Calculated properties

When interstitial H near the interface of SiO2 on the polar faces of 4H-SiC (1.6 Å into the amorphous SiO2 from interface 1, the Si face, (0001), of 4H-SiC against SiO2, bonded to 1 O at charge +1, bonded to 1 Si at charge -1) is calculated with HISS (remark: one site in one model; shallow levels aren't counted; its depth differs with its charge), the stable charge with the Fermi level at the VBM of 4H-SiC is 1 e and the stable charge with the Fermi level at the CBM of 4H-SiC is -1 e.